{"compound": "RuCl2(CO)3 adsorbed on Ru(0001) with an Si precoverage of 12.6 nm⁻²", "system": "1.59 nm² cell", "method": "r2SCAN+rVV10//rev-vdW-DF2", "remark": "the same calculation in rev-vdW-DF2 missed its lab check on clean surfaces; the surface itself rearranges; an adsorbed state may be short-lived; it may split as it lands; the layer has a lower arrangement that the search missed; the search may have missed a lower arrangement of the layer; the clean surface's cell may differ in width", "change in adsorption energy from the clean surface (positive if weaker) [eV]": 1.67}
{"compound": "N2O adsorbed on the Rh(111) surface with 1.9 preadsorbed EtCp ligands per nm²", "system": "1.57 nm² cell", "method": "rev-vdW-DF2", "remark": "this method missed its lab check on clean surfaces; the clean surface's cell may differ in width", "change in adsorption energy from the clean surface (positive if weaker) [eV]": -0.25}
{"compound": "HCOOH adsorbed on Mo(110) precovered with 1.7 (CH3)3CN per nm²", "system": "1.75 nm² cell", "method": "r2SCAN+rVV10//rev-vdW-DF2", "remark": "the same calculation in rev-vdW-DF2 missed its lab check on clean surfaces; the clean surface's cell may differ in width", "change in adsorption energy from the clean surface (positive if weaker) [eV]": -0.04}
{"compound": "H2O* on hfac-precovered Ir(211) (1.6 hfac/nm²)", "system": "1.82 nm² cell, hfac: hexafluoroacetylacetonate", "method": "optB88-vdW//rev-vdW-DF2", "remark": "the same calculation in rev-vdW-DF2 missed its lab check on clean surfaces; the clean surface's cell may differ in width", "change in adsorption energy from the clean surface (positive if weaker) [eV]": -0.32}
{"compound": "MoOCl4 on tetragonal MoSi2(112), Si-terminated, precovered with CH3 (6.5 nm⁻²)", "system": "1.24 nm² cell", "method": "optB88-vdW//rev-vdW-DF2", "remark": "the same calculation in rev-vdW-DF2 missed its lab check on clean surfaces; the surface itself rearranges; the layer rearranges into a higher form than its reference, and a lower one may exist; an adsorbed state may be short-lived; it may split as it lands; the layer has a lower arrangement that the search missed; may include a further rebuilding of the surface", "change in adsorption energy from the clean surface (positive if weaker) [eV]": 1.25}
{"compound": "MoO2Cl2* on Si-terminated Mo3Si(110) precovered by CH3* at 7.4 nm⁻²", "system": "1.35 nm² cell", "method": "r2SCAN+rVV10//rev-vdW-DF2", "remark": "the same calculation in rev-vdW-DF2 missed its lab check on clean surfaces; the surface itself rearranges; the layer rearranges into a higher form than its reference, and a lower one may exist; it may split as it lands; the layer has a lower arrangement that the search missed", "change in adsorption energy from the clean surface (positive if weaker) [eV]": 1.55}
{"compound": "adsorbed Al(CH3)2 on the aluminum-terminated (001) surface of θ-phase CuAl2 precovered by 6.8 iodine atoms per square nanometer", "system": "1.46 nm² cell", "method": "RPBE//rev-vdW-DF2", "remark": "the same calculation in rev-vdW-DF2 missed its lab check on clean surfaces; it binds differently on the clean surface", "change in adsorption energy from the clean surface (positive if weaker) [eV]": -0.37}
{"compound": "adsorbed TaCl5 on Al-terminated Al3Ta(110) carrying 17.2 pre-adsorbed H per nm²", "system": "1.4 nm² cell", "method": "RPBE//rev-vdW-DF2", "remark": "the same calculation in rev-vdW-DF2 missed its lab check on clean surfaces; the surface itself rearranges; it may split as it lands; the search may have missed a lower arrangement of the layer; may include a further rebuilding of the surface; it binds differently on the clean surface", "change in adsorption energy from the clean surface (positive if weaker) [eV]": 0.50}